Calculations on tetragonal NbCo4Ga3 (I4/mmm) with PBEsol yield a ΔH_f of -0.36 eV/atom.
With MACE-MPA-0+D3(BJ) (machine-learned potential), we obtain for monoclinic Mg2HfO4 (C2/m) a ΔH_f of -3.21 eV/atom.
With PBEsol, we obtain for orthorhombic RuSb4 (C2221) a ΔH_f of -0.09 eV/atom.
Calculations on tetragonal Sr3TiGeO7 (I4mm) with r2SCAN+rVV10 yield a ΔH_f of -3.07 eV/atom.
With r2SCAN-L, we obtain for monoclinic SnPb5Se3TeS2 (Cm) (remark: doubtful: it includes the strain energy of another functional's geometry) a ΔH_f of -0.58 eV/atom.
Calculations on monoclinic HfTiZr2Ni2Si6 (Cm) with LDA (remark: doubtful: it includes the strain energy of another functional's geometry) yield a ΔH_f of -0.54 eV/atom.
Calculations on hexagonal LaAuSi (P63mc) with LDA (remark: doubtful: it includes the strain energy of another functional's geometry) yield a ΔH_f of -0.88 eV/atom.
With r²SCAN, we obtain for tetragonal Ba3Mn2S6 (I4/mmm) (ferromagnetic) (remark: doubtful: it includes the strain energy of another functional's geometry) a ΔH_f of -1.75 eV/atom.
Calculations on tetragonal FeIr2Al4 (P4/mmm) with PBEsol yield a ΔH_f of -0.65 eV/atom.
Calculations on Ge3Pb4C5 (P3m1) with PET-OMat-S (machine-learned potential) yield a ΔH_f of 0.94 eV/atom.
With LDA, we obtain for tetragonal Ti2InAl (P4/mmm) a ΔH_f of -0.36 eV/atom.
With HSE06, we obtain for orthorhombic Au5SnAs2 (Immm) a ΔH_f of 0.13 eV/atom.